AcTaO4 in C2/c by DFT (r2SCAN) → mass density 8.80 g/cm^3, cohesive energy 7.31 eV atom⁻¹